Cu9Sn2Sb (C2/m, monoclinic), silver substitutional on copper (site 1 of 4), 1-in-36 replacement by PBEsol => ΔE_sub 0.24 eV
MgPb3S2Se2 (R3m, rhombohedral), antimony substitutional on lead (next to 6 S), 1-in-12 replacement by optB88-vdW (remark: doubtful: it includes the strain energy of another functional's geometry) => ΔE_sub 1.68 eV
Ca2IrPt3Al4 (C222, orthorhombic), silicon substitutional on aluminum (site 1 of 3), 1-in-12 replacement by HSE06 => ΔE_sub 0.37 eV
CaAg6Al6 (C2/m, monoclinic), indium substitutional on silver (site 3 of 3), 1-in-12 replacement by HSE06 (remark: doubtful) => ΔE_sub 0.67 eV
Ba3LaTe4 (Cmmm), Ca substituting for Ba (site 1 of 2), 1 in 12 by PET-MAD-S 1.6 (machine-learned potential) => ΔE_sub 1.07 eV
RbK3Au2P2 (Pm), Cs substituting for K (site 2 of 3), 1 in 12 by PBEsol => ΔE_sub 0.07 eV
rhombohedral KNbO3 (R3m), Mn substituting for Nb, 1 in 7 by HSE06 (remark: doubtful: it includes the strain energy of another functional's geometry) => ΔE_sub 7.95 eV
Hf2CoNi (P4/mmm, tetragonal), titanium substitutional on hafnium, 1-in-16 replacement by r2SCAN+SOC (remark: doubtful: it includes the strain energy of another functional's geometry) => ΔE_sub 0.15 eV
Ga2S2Se (I4_1md, tetragonal), mercury substitutional on gallium, 1-in-12 replacement by PBEsol (remark: doubtful) => ΔE_sub 2.22 eV
Pu2O2S (P-3m1), N substituting for S, 1 in 6 by PBEsol (remark: doubtful) => ΔE_sub 2.18 eV
Ta2CN (P-6m2, hexagonal), phosphorus substitutional on carbon, 1-in-8 replacement by HSE06 => ΔE_sub 0.26 eV
In2SnO5 (Cmcm), Ge substituting for In, 1 in 8 by PET-MAD-S 1.6 (machine-learned potential) => ΔE_sub 0.61 eV
Heusler NbCo2Al (Fm-3m), Na substituting for Nb, 1 in 8 by PBEsol => ΔE_sub 2.40 eV
Ga8P2As5Sb (Pm, monoclinic), silicon substitutional on gallium (site 5 of 8), 1-in-16 replacement by r2SCAN+rVV10+SOC (remark: doubtful: it includes the strain energy of another functional's geometry) => ΔE_sub 1.46 eV
Al5N3O3 (Pmm2, orthorhombic), phosphorus substitutional on oxygen (2-fold site), 1-in-12 replacement by r²SCAN => ΔE_sub 6.10 eV
Sc2Rh4ZnSn (R-3m, rhombohedral), indium substitutional on zinc, 1-in-4 replacement by r²SCAN => ΔE_sub -0.03 eV
Sc4C2SSe (P-6m2), P substituting for C, 1 in 8 by HSE06 => ΔE_sub -1.24 eV
Cd2Zn2Se3Te (C2, monoclinic), arsenic substitutional on tellurium, 1-in-4 replacement by r2SCAN+rVV10 => ΔE_sub 1.62 eV
Hf5TiC6 (P4/mmm), Zr substituting for Hf (site 3 of 3), 1 in 20 by PBEsol => ΔE_sub 0.20 eV
Pd4Ni2Ge2Si (Amm2, orthorhombic), gold substitutional on palladium (site 1 of 3), 1-in-16 replacement by r2SCAN+rVV10+SOC (remark: doubtful: it includes the strain energy of another functional's geometry) => ΔE_sub 0.96 eV
HfMn4In (F-43m, cubic), zirconium substitutional on hafnium, 1-in-4 replacement by HSE06 => ΔE_sub -0.35 eV
Hg3ZnS2Se2 (Pmm2, orthorhombic), phosphorus substitutional on sulfur (next to 4 Hg), 1-in-8 replacement by r²SCAN => ΔE_sub 1.39 eV
La3CuSiS7 (P6_3, hexagonal), indium substitutional on silicon, 1-in-4 replacement by r²SCAN => ΔE_sub 1.80 eV
Ni2AgIn (P-3m1, trigonal), germanium substitutional on indium (6-fold site), 1-in-9 replacement by N12 (remark: doubtful: it includes the strain energy of another functional's geometry) => ΔE_sub -0.62 eV
ZnCN2 (C2, monoclinic), selenium substitutional on nitrogen, 1-in-16 replacement by PBEsol => ΔE_sub 2.62 eV
Na4Ag2PSb (Amm2), Ge substituting for Sb, 1 in 4 by MACE-MPA-0 (machine-learned potential) => ΔE_sub 1.10 eV
MnP4 (Cc), Fe substituting for Mn (site 2 of 2), 1 in 8 by PBEsol (remark: doubtful: the cell isn't fully relaxed) => ΔE_sub 0.42 eV
Mg2AgInTe4 (I-42m), Pb substituting for In, 1 in 5 by HSE06 (remark: doubtful: it includes the strain energy of another functional's geometry) => ΔE_sub 1.26 eV
Ta2Si (I4/mcm, tetragonal), lead substitutional on silicon, 1-in-8 replacement by PBEsol => ΔE_sub 4.66 eV
SrCa2Zn2 (C2/m, monoclinic), sodium substitutional on strontium, 1-in-5 replacement by PBEsol => ΔE_sub 0.34 eV
B2 TiRu, silver substitutional on titanium, 1-in-16 replacement by r2SCAN+SOC => ΔE_sub 3.04 eV
VPt3 (Pm-3m, cubic), zirconium substitutional on platinum, 1-in-24 replacement by HSE06 => ΔE_sub -1.27 eV